First-principles data

With LDA, we obtain for the (100) surface of GeSc2Te4 (I-4m2) (8.9 Å film) a VBM depth below vacuum of 4.93 eV.
With HSE06, we obtain for a monoclinic ordered Mg<sub>0.25</sub>Cd<sub>0.75</sub>O(010) slab (Cm, monoclinic) (8.9 Å film) a calculated minimum direct band gap of 2.226 eV.
With rev-vdW-DF2, we obtain for a sheet of FePTe3 (R-3) (2 layers) (remark: doubtful) a mean NN distance of 2.477 Å, a vertical distance between the top and bottom atoms of 8.815 Å and a mean spacing of neighbouring layers of 5.883 Å.
With HSE03, we obtain for a nanosheet of monoclinic ordered Hf<sub>0.5</sub>Zr<sub>0.5</sub>Se<sub>2</sub> (P2<sub>1</sub>/m, monoclinic) (1 layer) an electron affinity χ of 4.97 eV.